rhombohedral WNb4Se10 (R3m), (0001)-plane biaxial strain: -1.5%
functional: GFN1-xTB (tight binding)
density of states within about 0.4 eV of the Fermi level: 0.890 states/eV per atom

Y4FeZn3 (P4/mmm)
functional: HSE06
remark: doubtful: the cell isn't fully relaxed
net moment: 0.19 μB per atom

rhombohedral NiCe (R-3m)
functional: PBEsol
density of states within about 0.2 eV of the Fermi level: 1.805 states/eV per atom
mean Fermi velocity: 2.490 10⁵ m/s
energy relative to the Cmcm structure: 423.1 meV/atom

hexagonal NiYGe (P63/mmc), constrained to the LaNiGe lattice
functional: PBEsol
net moment: 0.00 μB per atom

monoclinic ZrCu2Sr2Se5 (C2/m)
functional: r2SCAN
volume: 23.5 Å³ per atom

monoclinic Ga5NiCoLa (C2/m)
functional: SevenNet-0 (machine-learned potential)
shear modulus (Hill average): 20.96 GPa
Young's modulus (Hill average): 58.26 GPa
highest zone-centre vibration of the computed cell: 298.1 cm⁻¹
energy relative to the Imm2 order: 2.843 meV/atom
Poisson's ratio (Hill average): 0.390
longitudinal speed of sound in a polycrystal: 3.979 km/s

hexagonal CrNbZrC (P-6m2)
functional: PBEsol
density of states within about 0.2 eV of the Fermi level: 1.054 states/eV per atom
spin polarisation near the Fermi level: -5.28 %
largest spin moment on one atom: 0.554 μB

orthorhombic Hg4BeSe3S2 (Imm2)
functional: r2SCAN
longest distance from S to its first shell of neighbours: 2.564 Å

orthorhombic VTiO4 (P212121)
functional: PBEsol
volume: 10.3 Å³ per atom

trigonal VTi3S3Se5 (P3m1), uniaxial ε_[1-100] = +3%, ε_⊥ = 0
functional: BEEF-vdW
net moment: 0.09 μB per atom

D019 AlTi3, shear strain of +1.8% between the [1-100] and [0001] directions
functional: r2SCAN
theoretical band gap: 0.00 eV
measured: unstrained AlTi3 (P63/mmc): band gap 0 eV (metallic, no gap)

rhombohedral RhAuO2 (R-3m)
functional: mBJ
hole mass (harmonic mean over directions): 2.402 m_e
median energy of the optical transitions: 4.350 eV

cubic In3MgRh (Pm-3m)
functional: PET-OMat-S (machine-learned potential)
energy of formation: -0.05 eV per atom

orthorhombic C4H11NO2Te (Pmn21), at 6 GPa
functional: r²SCAN+D3(BJ)
volume: 7.1 Å³ per atom

Co2Pt2Ni3 (R3m)
functional: EAM (force field)
elastic constant C44: 56.16 GPa
Poisson's ratio (Hill average): 0.356
longitudinal speed of sound in a polycrystal: 4.438 km/s
transverse speed of sound in a polycrystal: 2.098 km/s
elastic Debye temperature: 306.5 K

triclinic ordered Hf0.5Ti0.5Nb0.5Ta0.5C2 (P-1), (100)-plane biaxial strain: -0.8%
functional: HSE06
volume: 11.0 Å³ per atom

Co2Pt3 (R-3m), on the lattice of Ir2Pt3
functional: PBEsol+DMFT
largest lasting moment of a d shell in the paramagnet: 1.524 μB
largest instantaneous moment of a d shell: 1.903 μB
mass enhancement of the quasiparticles: 3.127

trigonal Cu2AsCl (P3m1)
functional: PBEsol
volume: 16.6 Å³ per atom

tetragonal InAu2AgSb2 (P-4m2)
functional: WC
volume: 23.8 Å³ per atom

hexagonal Co3TaB2 (P6/mmm)
functional: PBEsol
theoretical band gap: 0.00 eV

monoclinic Al2SrCa2As4 (C2/m)
functional: PBEsol
lattice constant a: 15.59 Å
lattice constant b: 4.026 Å
lattice constant c: 7.364 Å
density: 3.988 g/cm³
mean distance to the nearest neighbour: 2.658 Å
β of the conventional cell: 110.1 °

Ag2CO3 (P21/m), +2% uniaxial strain along [001], other dimensions held
functional: LDA
mean electron mass: 0.76 electron masses

In2Ga2N3As (Pm)
functional: PET-MAD-S 1.6 (machine-learned potential)
volume: 17.9 Å³ per atom

orthorhombic NbBiO4 (Cmcm)
functional: r2SCAN
median energy of the optical transitions: 7.248 eV